clean Si(111)-2×2 with adatoms, band of the antisymmetric Si-H stretch of SiH2 bonded to two Si (one mode per cell) at the reacting site after the step Si2H6(g) → Si2H5* + H* (at an adatom and the nearest rest atom (bare Si and bare Si)), simulation cell of 1.5 nm² by rev-vdW-DF2 (remark: the product may have lower forms) => harmonic vibrational wavenumber ν̃ 2106 1/cm
(101)-oriented alpha-cristobalite SiO$_2$ with 4.9 Q3 Si-OH surface sites per nm², band of the bend of OH bonded to Si (the higher in wavenumber of 2 such; one mode per cell) at the reacting site after the step O-H* + SiPh(OMe)3 → O-SiPh(OMe)2* + MeOH, simulation cell of 1.6 nm² by rev-vdW-DF2 (remark: such values missed their lab check in r2SCAN+rVV10; the product may have lower forms) => harmonic vibrational wavenumber ν̃ 1033 1/cm
β-phase Si$_3$N$_4$ (0001) surface with areal densities of 6.0 NH$_2$/nm² and 6.0 NH/nm², gain peak (mostly the scissor of NH2 bonded to Si) in the infrared difference spectrum (after less before, reacting groups only, field normal to the surface, 20 cm-1 line width) of the step N-MoF5* + N2H4 → N-MoF4(NHNH2)* + HF (earlier: MoF6 binds at N-H and loses F as HF; one surface proton had also moved), simulation cell of 1.5 nm² by r²SCAN+rVV10 (remark: such values missed their lab check in r2SCAN+rVV10; the product may have lower forms) => harmonic vibrational wavenumber ν̃ 1595 1/cm